Computed values

When Al2InGaO6 [R3] (on the lattice of Sc2InGaO6) is calculated with PBEsol, the static dielectric constant is 23.3.
When monoclinic InLi₇O₄ [C2/m, monoclinic] is calculated with MACE-MPA-0 (machine-learned potential), the volume is 13.0 Å³/atom.
We ran PBEsol on rhombohedral IPZn₂ [R3m, rhombohedral] and found that its bulk modulus is 32 GPa.
We ran PBEsol on AlVO4 [I-4m2] (+0.5% biaxial strain in the (100) plane) (remark: doubtful) and found that its hole mass (harmonic mean over directions) is 1.932 m_e.